Computed values

According to r²SCAN ΔSCF on r²SCAN+rVV10 geometries, an O atom (in C13H17HfO; bonded to C and Hf) of reacted Hf(MeCp)2Me(OMe) (split into C13H17HfO (on O) and CH3 (on Cu)) on clean Cu2O(111) (θ = 0.81 nm⁻²) (remark: not checked against measurements; another termination may be more stable; the surface is metastable, as it has a lower form; includes a rearrangement of the slab; other products may be lower) has an initial-state part of the O 1s shift (relative to O bonded to C and Hf in gaseous Hf(MeCp)2Me(OMe)) of 1.44 eV.